When CdCa2NSb (P4/mmm, #123) is calculated with PBEsol (remark: without LO-TO splitting), the ω_max(Γ) is 464 cm⁻¹.

We ran PBEsol on rock-salt sodium chloride (Fm-3m, #225) and found that its Voigt–Reuss–Hill shear modulus is 15.26 GPa, its E_VRH is 38.29 GPa, its elastic stiffness coefficient c11 is 55.26 GPa, its elastic stiffness coefficient c12 is 11.34 GPa and its elastic stiffness coefficient c44 is 11.92 GPa. Experiment gives NaCl (Fm-3m) a shear modulus of 15.3 GPa (halite), a Young's modulus of 38 GPa (polycrystal, 298 K), a C11 of 48.7 GPa (halite, single crystal), a C12 of 13 GPa (rock-salt, 298 K) and a C44 of 12.8 GPa (cubic, single crystal, 298 K, adiabatic).

We ran LDA on VNbTaN3 (Cm, #8) and found that its computed VBM–CBM gap is 0.00 eV.

We ran r2SCAN on IrNaCs2Cl6 (Fm-3m, #225) (remark: without LO-TO splitting) and found that its ω_max(Γ) is 327 cm⁻¹.

We ran r²SCAN+D3(BJ) on Ag2TeI6 (P-31m) and found that its V/N is 36.2 Å³ per atom.

We ran BEEF-vdW on ZnMg3Ca (I4mm, #107) and found that its V/N is 25.6 Å³ per atom.

We ran BEEF-vdW on Ni2SrK2S4 (C2/m, #12) (remark: doubtful: it includes the strain energy of another functional's geometry) and found that its formation energy from the elements is -0.99 eV/atom.

When CuSn3O4 (Amm2, #38) is calculated with LDA, the minimum optical phonon frequency ω_min at the Γ point (imaginary modes negative) is 69.62 cm⁻¹.